Compound & Space group & Theory & Result \\
\hline
AlFe$_2$ & P$\bar{3}$m1 & r²SCAN & density 6.23 g/cm³; energy above competing phases -23 meV/atom; cohesive energy 4.53 eV/atom; states at Fermi level 0.37 per eV per atom \\
monoclinic GaAlO3 & C2/m & derived from the study of a defect (r2SCAN, against HSE06's band edges), and from the study of self-trapping (r2SCAN, with the carrier's self-interaction removed) & cost of replacing a hole by a proton -1.30 eV \\
Ti2Te3S & Pm & r2SCAN+rVV10 & bulk modulus 29 GPa \\
WPdO$_4$ & C2/c & r2SCAN+U & shear modulus 14 GPa; Young's modulus 34 GPa \\